We ran r²SCAN on Bi2CoLa [P4/nmm] and found that its net spin moment is 0.36 μB per atom. We ran SOGGA on CoGa2MgSr [P4/mmm] (remark: doubtful) and found that its net spin moment is 0.03 μB per atom. When U2AsPS2 [P4/nmm] (2 + 2 superlattice) is calculated with PBEsol, the net spin moment is 0.69 μB per atom. When a two-dimensional (2D) nanosheet of ClCrS (bilayer, parallel stacking, Cl over Cl) is calculated with rVV10, the net spin moment is 1.00 μB per atom. When CuMnNaSeTe [P3m1] (1/1 superlattice) is calculated with vdW-DF-C09, the net spin moment is 1.00 μB per atom. When InSe2Sm [R-3m] is calculated with PBEsol, the net spin moment is 1.35 μB per atom. We ran TM on Co2Ta [Fd-3m] and found that its net spin moment is 0.22 μB per atom. We ran rMS-RPBEl on FePt2V [P4/mmm] (remark: doubtful) and found that its net spin moment is 0.24 μB per atom.